First-principles data

crystal, symmetry, case, theory, V/N [Å3/atom]
ScGa₂AlN₄ (scandium gallium aluminum nitride), Pm, uniaxially strained by -2% along [010], SevenNet-l3i5 (machine-learned potential), 12